DFT results

Task: estimate the r²SCAN result for Sc2VCo3 (space group P63/mmc).
Answer: relative change in magnetic moment per unit volumetric strain, (dM/M)/(dV/V) 27.1

Q: What does r²SCAN give for CoMn$_{2}$S$_{4}$ (space group C2/m, monoclinic)?
A: The relative change in magnetic moment per unit volumetric strain, (dM/M)/(dV/V) is 0.92 and the bulk modulus of elasticity is 54.4 GPa.

Task: estimate the r2SCAN+rVV10 result for MnPtSe4 (space group P2/m).
Answer: relative change in magnetic moment per unit volumetric strain, (dM/M)/(dV/V) 0.05 and bulk modulus of elasticity 15.8 GPa

Task: estimate the r²SCAN result for VFe3Al2 (space group Cmmm).
Answer: relative change in magnetic moment per unit volumetric strain, (dM/M)/(dV/V) 4.38 and bulk modulus of elasticity 112 GPa

Task: estimate the r²SCAN result for CaVOS$_{2}$ (space group C2/m, monoclinic).
Answer: relative change in magnetic moment per unit volumetric strain, (dM/M)/(dV/V) 0.89

Task: estimate the r²SCAN result for MnFe$_{2}$Al$_{3}$ (space group Pmmm, orthorhombic).
Answer: relative change in magnetic moment per unit volumetric strain, (dM/M)/(dV/V) 0.91 and bulk modulus of elasticity 125 GPa

Task: estimate the r²SCAN result for V$_{5}$As$_{4}$ (space group I4/m, tetragonal).
Answer: relative change in magnetic moment per unit volumetric strain, (dM/M)/(dV/V) 23.7

Task: estimate the r2SCAN+U result for MnRhSbO6 (space group C2/c).
Answer: relative change in magnetic moment per unit volumetric strain, (dM/M)/(dV/V) 1.31 and bulk modulus of elasticity 128 GPa

Task: estimate the r²SCAN result for V12RhGa3 (space group Pmmm).
Answer: relative change in magnetic moment per unit volumetric strain, (dM/M)/(dV/V) 15.8 and bulk modulus of elasticity 151 GPa

Q: What does r²SCAN give for YMn3Ni2 (space group Amm2)?
A: The relative change in magnetic moment per unit volumetric strain, (dM/M)/(dV/V) is 0.73 and the bulk modulus of elasticity is 95.5 GPa.

Q: What does r²SCAN give for Ba4Zn2In (space group R-3m)?
A: The relative change in magnetic moment per unit volumetric strain, (dM/M)/(dV/V) is 4.08 and the bulk modulus of elasticity is 16.3 GPa.

Task: estimate the r²SCAN result for CeRuPO (space group P4/nmm).
Answer: relative change in magnetic moment per unit volumetric strain, (dM/M)/(dV/V) 2.27

Q: What does r²SCAN give for Ti$_{4}$FeCo (space group P4/mmm, tetragonal)?
A: The relative change in magnetic moment per unit volumetric strain, (dM/M)/(dV/V) is 12.7 and the bulk modulus of elasticity is 71.4 GPa.